Computed values

reaction C<sub>2</sub>F<sub>5</sub>I(g) + e⁻ → C<sub>2</sub>F<sub>5</sub>(g) + I⁻(g), parent molecule: pentafluoroiodoethane / r2SCAN-D4//ωB97X-D3(BJ) (remark: not checked against measurements) / thermodynamic energy threshold E<sub>thr</sub> at 0 K -0.89 eV
the gas-phase ion-pair formation e⁻ + TeMe(NCO) → TeMe⁺ + NCO⁻ + e⁻ / B2GP-PLYP-D3(BJ)//ωB97X-D3(BJ) (remark: not checked against measurements) / thermodynamic energy threshold E<sub>thr</sub> at 0 K 7.36 eV
bare Pt(111), one impact of a neutral 6.8 eV Xe atom, incident at 30° from the normal, on a line that passes 1.18 Å from Pt at the top and 1.58 Å from Pt at the top, slab at 0 K, depths below the host's highest atom, negative above it / r2SCAN molecular dynamics (remark: one trajectory, not a mean) / instantaneous penetration depth of the projectile at 123.2 fs -1.82 Å / instantaneous penetration depth of the projectile at 159.2 fs -2.13 Å / instantaneous penetration depth of the projectile at 195.2 fs -2.59 Å / instantaneous penetration depth of the projectile at 225.2 fs -3.00 Å / instantaneous penetration depth of the projectile at 291.2 fs -3.90 Å / instantaneous penetration depth of the projectile at 327.2 fs -4.37 Å
hydroxylated monoclinic ZrO2(-111), with 4.5 bridging OH per nm², band of the symmetric Mo-O stretch of O bonded to Mo and Zr (mixed with the skeletal bend at Zr bonded to seven O; one mode per cell) at the reacting site after the step O-H* + MoO2Cl2 → O-MoO2Cl* + HCl, 1.3 nm² cell / rev-vdW-DF2 (remark: not checked against measurements; the product may have lower forms) / out-of-plane IR intensity per cell 48 km/mol
(0001)-oriented β-Si<sub>3</sub>N<sub>4</sub> with 6.0 NH<sub>2</sub> and 6.0 NH surface species per nm², band of the bend of NH bonded to two Si (one mode per cell) at the reacting site before the step N-MoF5* + N2H4 → N-MoF4(NHNH2)* + HF (earlier: MoF6 binds at N-H and loses F as HF; one surface proton had also moved), computational cell 1.5 nm² in area / rev-vdW-DF2 (remark: not checked against measurements) / out-of-plane IR intensity per cell 5.2 km/mol
W at the Rh(111)/α-quartz SiO<sub>2</sub>(0001) coincidence interface with O-terminated SiO<sub>2</sub>, 1 solute per 0.81 nm², 13:4 surface unit cell match, twist angle 13.9°, SiO<sub>2</sub> strain -1.5% and -1.5% / GGA-PBEsol (remark: the same calculation in r2SCAN missed its lab check; an idealized interface, with no sites tried inside the SiO2; the fracture surfaces are metastable; the bare oxygen-rich face may have a lower form) / free-surface minus interface segregation energy per solute atom (Rice-Wang, negative = embrittling), with the solute on the Rh fracture surface 0.93 eV
P42/nmc-phase Hf<sub>0.5</sub>Zr<sub>0.5</sub>O<sub>2</sub> whose cation sites are 6.25% Ta and whose anion sites are 3.12% N, σ = 0, single SQS configuration, Hf<sub>15</sub>Zr<sub>15</sub>Ta<sub>2</sub>O<sub>62</sub>N<sub>2</sub> / r2SCAN+rVV10 (remark: the cell is held, and may deform if free) / ω<sub>eff</sub> of the polar phonons 187 cm^-1
4H-SiC (P6<sub>3</sub>mc), Rh incorporated on the Si sublattice, lowest formation energy configuration for each q / HSE (remark: not checked against measurements) / relaxation volume ΔV<sub>rel</sub> of the +1 charge state, Fermi energy at the valence band edge 4.1 Å^3 / relaxation volume of the defect with charge +1, electron chemical potential at the CBM 4.5 Å^3 / strain derivative of the defect formation energy, dE_f/dε, for biaxial tension in the (001) plane, q = +1, E<sub>F</sub> at the VBM -138 meV/% / ∂E<sub>form</sub>/∂ε for [100] uniaxial loading with free lateral relaxation, tensile strain positive, charge +1, Fermi energy at the VBM -55 meV/%
[CuF(H<sub>2</sub>O)<sub>5</sub>]+ (solvent: water), octahedral coordination, spin doublet / B3LYP-D4/C-PCM with no outer waters / r(O–H) for the most positive H 0.972 Å / zero-point vibrational energy (ZPVE) 321.4 kJ/mol / copper coordination number (CN) 6
the aqueous cleavage of the Si-N bond of SiF3-NHSiH3 (a cluster model of silicon nitride) by water (helped by ethylenediamine), 3 further explicit waters, etchant at 1 mol/L, associative path / PBE0-D3(BJ)/SMD//B3LYP-D4 (remark: this method missed its lab check) / Gibbs free energy change from the separated reactants to the fourth intermediate (an adduct) at 25 °C -17.5 kJ/mol / relative Gibbs energy of the post-reaction complex (25 °C, separated reactants as zero) -70.2 kJ/mol
Cl at the coincidence interface of Ir(111) with β-Si3N4(0001), one solute atom per 1.60 nm², matched at 25:3 surface cells, rotated by 30°, Si3N4 strained by 3.2% and 3.2% / GGA-PBEsol (remark: the same calculation in r2SCAN missed its lab check; an idealized interface, with no sites tried inside the Si3N4) / free-surface minus interface segregation energy per solute atom (Rice-Wang, negative = embrittling), with the solute on the Ir fracture surface -1.75 eV
amorphous-phase SiO<sub>2</sub>, reaction Si-O + HF → Si-F + H-O of one molecule with one Si-O bond, one 1.63 Å bond taken as typical, in a 128° Si–O–Si linkage with 4 O on the attacked Si and 2 Si on the leaving-group O, once the product has formed / r2SCAN+rVV10 (remark: a learned potential made the glass) / q<sub>Bader</sub>(attacked Si) 3.27 e / net Bader charge on the departing O -1.46 e / Bader charge of the molecule-derived F -0.86 e / net atomic charge of the transferred H from Bader analysis 0.65 e
AlN(10-10), with one NH2 on each top Al and one H on each top N, band of the bend of NH bonded to three Al (the lower in wavenumber of 2 such; 2 modes per cell) at the reacting site before the step N-H* + SiMe3(NMe2) → N-SiMe3* + HNMe2, 0.9 nm² cell / r2SCAN+rVV10 / intensity-weighted centroid of the harmonic frequencies 946 cm^-1 / harmonic frequency ω of the deuterated analog (D for H) 739 cm^-1
a-InGaZnO<sub>4</sub> obtained at a quenching rate of 270 K ps⁻¹, Zn atom (bonded to 3 O; to 4 O without the defect; 2.35 Å from the defect) at an O vacancy holding one H (charge +1; as H on metal; the missing O was bonded to 2 In, 1 Ga and 1 Zn; nearest metals Ga at 1.8 Å, In at 2.2 Å, In at 2.3 Å, Zn at 2.4 Å and In at 3.6 Å) / r²SCAN (remark: not checked against measurements; a learned potential made the glass; without the cell's charged background, about 0.2 eV higher per unit of positive charge; with the core hole its sign may differ) / initial-state Zn 1s core-level shift (CLS) from the mean Zn binding energy in the defect-free film 0.94 eV / Zn 1s binding energy shift in the initial-state approximation, relative to the same atom without the defect 0.90 eV
exchange reaction CrO<sub>2</sub>Cl<sub>2</sub>(g) + BH<sub>3</sub>(g) → CrH(O)<sub>2</sub>Cl(g) + BH<sub>2</sub>Cl(g) / ωB97M-V//ωB97X-D3(BJ) (remark: not checked against measurements) / enthalpy of the singlet transition state for step 1 of 2 relative to the separated reactants at 298 K -11.5 kJ/mol
C<sub>2</sub>H<sub>8</sub>N<sub>2</sub>(aq), singlet; ligand, in any protonation state: ethylenediamine / ωB97M-V/SMD//B3LYP-D4 with no outer waters / IAO partial charge of the most negatively charged donor atom -0.72 e / charge of the most positive hydrogen atom in the intrinsic atomic orbital basis 0.289 e
t-ZrO<sub>2</sub>:Lu (P42/nmc) with 6.25% Lu on the cation sublattice and 1.56% charge-compensating V_O on the O sublattice, σ = 0, single SQS configuration, Zr<sub>30</sub>Lu<sub>2</sub>O<sub>63</sub> / LDA (remark: the same calculation in r2SCAN+rVV10 missed its lab check) / mean static k value at fixed strain 36.0 / lowest principal static κ at fixed strain 22.7 / ε<sub>2</sub>^S (static, ε<sub>1</sub>^S ≤ ε<sub>2</sub>^S ≤ ε<sub>3</sub>^S, principal values) 41.7 / maximum principal static dielectric constant, strain-clamped 43.5
2H-WSe2 (P63/mmc), P on Se's site, 2H polytype, at the measured lattice, charge -1, atom: W with 1 P at 2.44 Å and 5 Se at 2.52 to 2.54 Å, 2.4 Å from the defect / r²SCAN / ground-state partial charge on tungsten from Bader analysis 1.05 e / change in W Bader charge relative to the perfect crystal -0.03 e
gas-phase reaction BiMe2Ph → BiMe2 + Ph / ωB97M-V//PBE0-D3(BJ) (remark: not checked against measurements) / DH_298 (bond dissociation enthalpy) 254.9 kJ/mol / reaction free energy at 298 K and 1 bar 203 kJ/mol / reaction free energy at 500 K and 1 bar 165 kJ/mol / reaction free energy at 700 K and 1 bar 129 kJ/mol
LiF(100), reaction Li* + F* + 2 pyridine(g) → Li vacancy + LiF(py)2(g) (py = pyridine) at a top Li atom (originally bonded to 5 F), 1.18 nm² cell / HSE06-D3(BJ)//r2SCAN+rVV10 (remark: not checked against measurements) / total reaction energy per atom removed 2.43 eV
dissociative electron capture by RhCl(PF3)2 in the gas phase giving RhCl(PF3) + PF3⁻ / B2GP-PLYP-D3(BJ)//ωB97X-D3(BJ) (remark: not checked against measurements; a ground state's spin is unsure) / thermodynamic energy threshold E<sub>thr</sub> at 0 K 2.64 eV
dissociation of adsorbed CHC into adsorbed C2 and H on Rh(111) / optB88-vdW//rev-vdW-DF2 (remark: the same calculation in rev-vdW-DF2 missed its lab check) / activation energy (E<sub>a</sub>) relative to the adsorbed reactant state 1.36 eV
reaction GeCl<sub>2</sub>(CO)(g) + e⁻ → GeCl(CO)(g) + Cl⁻(g) / ωB97M-V//ωB97X-D3(BJ) (remark: not checked against measurements) / thermodynamic energy threshold E<sub>thr</sub> at 0 K 0.27 eV
α-Al<sub>2</sub>O<sub>3</sub>(0001) (initially bare) after replacement of 0.7 O/nm² with 2 F per O, periodic surface cell, 1.37 nm² in area / r2SCAN+rVV10 / shift of the vacuum level from the unmodified surface, relative to the potential deep in the slab 0.56 eV